DFT results

PBEsol run on Bi₂Ni₃Sn₂ [Cm], -2% biaxial strain in the (010) plane finished: maximum distance from Bi to its first-shell neighbors = 2.757 Å, relative change in the (010) interplanar spacing = 1.963 %